Computed values

| formula | case | method | remark | valence band maximum of the slab's upper half relative to vacuum [eV] | conduction band edge of the slab's upper half on the absolute (vacuum) scale [eV] |
|---|---|---|---|---|---|
| tetragonal SrTiO3(001) (clean, TiO2-terminated) | 1.21 nm² surface cell | r²SCAN+rVV10 | - | -5.50 | -3.78 |
| initially bare Si(111), with adatoms and rest atoms (2×2), after adsorbing 2.6 Cl per nm² | 1.53 nm² cell | r²SCAN+rVV10 | a rebuilt layer, which a real surface needn't reach; this method missed its lab check on level shifts | -5.08 | -4.47 |
| Cl-substituted hexagonal La2O3(0001), initially bare, with 1.7 O per nm² each swapped for 2 Cl | 1.20 nm² surface cell | HSE06//r²SCAN+rVV10 | - | -7.37 | -2.31 |
| (0001) surface of GaN with an F : top-Ga ratio of 3 : 4, loaded with 5.7 HF/nm² | 1.05 nm² surface cell | r²SCAN+rVV10 | a rebuilt layer, which a real surface needn't reach; the polar slab has an unscreened field | -7.86 | -4.35 |
| hydroxylated α-Al2O3(1-102), with 4.1 terminal OH and 4.1 bridging OH per nm², after replacing 8.2 OH per nm² by Cl | 1.22 nm² cell | r²SCAN+rVV10 | a rebuilt layer, which a real surface needn't reach; the starting surface has a lower form | -8.11 | -2.71 |
| (001) surface of hydroxylated monoclinic ZrO2, 7.5 bridging OH groups per nm², following adsorption of 3.7 HCl per nm² | 1.07 nm² surface cell | r²SCAN+rVV10 | - | -7.96 | -4.02 |
| initially bare anatase TiO2(001), after replacing 7.0 O per nm² by 2 F each | 1.28 nm² cell | r²SCAN+rVV10 | the starting surface has a lower form | -9.41 | -6.61 |
| initially bare Cu2O(111), after replacing 0.8 O per nm² by 2 Cl each | 1.24 nm² surface cell | HSE06//r²SCAN+rVV10 | a rebuilt layer, which a real surface needn't reach | -5.95 | -5.32 |
| a-Si3N4 with mixed NH2/NH termination (restructured, HCl uptake of 3.4 molecules nm⁻²) | 1.16 nm² surface cell | HSE06//r²SCAN+rVV10 | a rebuilt layer, which a real surface needn't reach; one patch of a glass that a learned potential made; the starting surface has a lower form | -7.08 | -1.76 |
| initially bare monoclinic WO3(001), after replacing 2.8 O per nm² by 2 Cl each | 1.08 nm² cell | r²SCAN+rVV10 | - | -8.00 | -6.60 |
| diamond(111), with one H on each top C atom, after replacing 13.7 H per nm² by Cl | 0.88 nm² surface cell | r²SCAN+rVV10 | this coverage is unstable against its neighbours, or a lower structure was missed; this method missed its lab check on level shifts | -6.05 | -4.36 |
| Ge(110), with one H on each top Ge atom, after adsorbing 1.5 H per nm² | 1.36 nm² cell | r²SCAN+rVV10 | a rebuilt layer, which a real surface needn't reach; this method missed its lab check on level shifts | -4.50 | -3.47 |
| rearranged surface-fluorinated m-HfO2(-111) slab bearing F, with HF adsorbed at an areal density of 4.6 nm⁻² | 1.31 nm² surface cell | r²SCAN+rVV10 | a rebuilt layer, which a real surface needn't reach | -8.89 | -3.39 |
| InP(110) + 4.1 Br/nm² (adsorbed on the bare surface) | 1.47 nm² surface cell | r²SCAN+rVV10 | a rebuilt layer, which a real surface needn't reach; this method missed its lab check on level shifts | -6.12 | -4.96 |
| 4H-SiC(000-1), with one H on each top C atom, after adsorbing 2.0 H per nm² | 0.98 nm² cell | HSE06//r²SCAN+rVV10 | a rebuilt layer, which a real surface needn't reach; on the hexagonally stacked one of this polytype's two terraces; r2SCAN+rVV10 missed its lab check on level shifts | -4.70 | -1.21 |
| GaAs(110) + 0.7 O/nm² (adsorbed on the bare surface) | 1.35 nm² surface cell | r²SCAN+rVV10 | a rebuilt layer, which a real surface needn't reach; this method missed its lab check on level shifts | -5.18 | -4.31 |
| (0001) surface of AlN with an F : top-Al ratio of 3 : 4, loaded with 6.0 HF/nm² | 1.00 nm² surface cell | r²SCAN+rVV10 | a rebuilt layer, which a real surface needn't reach; the polar slab has an unscreened field | -7.18 | -2.84 |